Task: estimate the DFT (PBEsol) result for perovskite-phase CaTiO3 (orthorhombic Pnma, fully relaxed, pseudocubic setting with a ≤ b ≤ c) (remark: the same calculation in PBEsol on the r2SCAN+rVV10 structure missed its lab check; its symmetry isn't settled).
Answer: optical permittivity along a 6.29, optical permittivity along b 6.32 and optical permittivity along c 6.32

Task: estimate the PBE0-D3(BJ) result for the gas-phase reaction RhF5 → RhF4 + F (remark: not checked against measurements).
Answer: reaction enthalpy at 298 K 143.1 kJ/mol and reaction entropy at 298 K and 1 bar 130 J/(mol K)

Task: estimate the transition-state theory with Eckart tunneling on PW6B95-D3(BJ)//ωB97X-D3(BJ) result for the gas-phase reaction Mo(CO)5 + HOSiH2OSiH2OH → MoH(OSiH2OSiH2OH)(CO)5 (second reactant: a molecular model of a pair of neighbouring silanols; surface modeled: silica) (remark: not checked against measurements; a proton relay through the neighboring OH wasn't searched, and can be far lower).
Answer: log10 of the rate constant in cm³ molecule⁻¹ s⁻¹ (100 °C, high-pressure limit) -25.9, log10 of the rate constant in cm³ molecule⁻¹ s⁻¹ (200 °C, high-pressure limit) -23.8, log10 of the rate constant in cm³ molecule⁻¹ s⁻¹ (300 °C, high-pressure limit) -22.3 and log10 of the rate constant in cm³ molecule⁻¹ s⁻¹ (400 °C, high-pressure limit) -21.3

Q: What does r2SCAN+rVV10 give for one HF molecule in a-SiOCN (11 at.% H, Si40O40N18C10H14 supercell) (at one cell's limiting aperture, a ring window of 7 Si, 2 N and 5 O atoms, centered 1.57 Å from the closest atom of the undeformed glass, nearest contact H–O 1.43 Å) (remark: not checked against measurements; the glass is a bond-switching model; for the intact gas, which may also react with the glass)?
A: The barrier to permeation (highest point of the easiest path through the glass, relative to the free gas) is 0.81 eV, the barrier to diffusion (highest point of the easiest path through the glass, relative to the lowest site) is 1.45 eV and the zero-point correction to the barrier to permeation is 0.09 eV.